Calculated properties

Ga2Al4O9 [#165] / DFT (r2SCAN) / electronic permittivity by r2SCAN: 3.35
CdGaON [#164] / DFT (r2SCAN) / electronic permittivity by r2SCAN: 7.67
AlTaN2 [#194] / DFT (r2SCAN) / electronic permittivity by r2SCAN: 10.42
CaY2Se4 [#122] / DFT (r2SCAN) / electronic permittivity by r2SCAN: 7.85